Calculated properties

crystal & symmetry & case & theory & result \\
\hline
Ba$_{3}$Bi$_{4}$ & No. 43 & temperature: 600, bands: hse06, doping: 20 & Boltzmann transport at a constant relaxation time (r²SCAN's bands fitted to HSE06's, with spin-orbit coupling) & Seebeck coefficient with 10²⁰ holes per cm³ at 600 K from the bands alone 223 μV/K; conductivity mass with 10²⁰ holes per cm³ at 600 K 0.98 mₑ; complexity factor with 10²⁰ holes per cm³ at 600 K 1.9; peak power factor with holes at 600 K for 10 fs 18.4 μW/(cm K²); peak power factor with holes at 600 K for 10 fs along the best axis 33.4 μW/(cm K²); ratio of the best axis's peak power factor with holes at 600 K to the worst axis's at that doping 14.0 \\
SbY & No. 187 & - & Boltzmann transport at a constant relaxation time (r²SCAN's bands fitted to HSE06's, with spin-orbit coupling) & Seebeck coefficient with 10²⁰ holes per cm³ at 600 K from the bands alone 54 μV/K; ratio of the best axis's peak power factor with electrons at 600 K to the worst axis's at that doping 1.9; complexity factor with 10²⁰ electrons per cm³ at 600 K 10.4; complexity factor with 10²⁰ holes per cm³ at 600 K 4.8 \\